## CrFeO3 (R-3, No. 148), nickel-for-iron substitution, 1-in-8 replacement
PBE results
total spin moment ms of the cell: 14 μ_B
largest atomic spin magnetic moment: 3.508 μ_B

## ScHfCu2 (P4/mmm)
PBEsol results
density of states N(E) averaged over approximately EF ± 0.2 eV: 1.110 states/eV per atom

## Heusler LiPd2Ga (Fm-3m), (110) surface, 10.5 Å film
LDA results
remark: doubtful: it includes the strain energy of another functional's geometry
surface formation energy: 1.47 J/m²

## hexagonal NiSe (P63/mmc), (10-10) surface, 6.3 Å film
LDA results
surface formation energy: 0.70 J/m²

## diamond-cubic Ge (Fd-3m), (111) surface, 13.3 Å film, hydrogen-capped
PBE results
electron affinity (EA): 4.19 eV

## InAl3P2Sb2 (Pmm2)
LDA results
volume per atom: 25.0 A^3/atom

## Sr3Ti2SnO9 (P4/mmm, No. 123), fluorine-for-oxygen substitution (site 1 of 4), 1-in-18 replacement
PBE results
substitution energy E_sub: -0.26 eV

## Al2TeSe, sheet
PBEsol results
a: 3.898 Å
b lattice parameter: 20.15 Å
thickness between the outermost atoms: 5.273 Å